Calculated properties

Calculations on the (10-10) surface of Sr9Sn3N2 [P-3m1] with r²SCAN yield a work function of 2.98 eV.
With r²SCAN+rVV10, we obtain for a ZrRhCu2(114) slab [I4/mmm] a work function of 4.29 eV.